Simulation summary

| Formula | Symmetry | Functional | Remark | ΔHf [eV per atom] |
|---|---|---|---|---|
| Sc₃Fe₈Ga | R3m, No. 160 | OFR2 | doubtful: it includes the strain energy of another functional's geometry | -0.21 |